rev-vdW-DF2 run on cyclic surface species [C(CH(CH3)2)CH(O)CHC(CH2)CHCH] on Ru(0001) finished: adsorbate net charge from Bader charge analysis = -0.91 e, ΔΦ upon adsorption (1 adsorbate per 1.59 nm²) = -0.76 eV, highest unscaled harmonic adsorbate frequency ω_max = 3050 cm⁻¹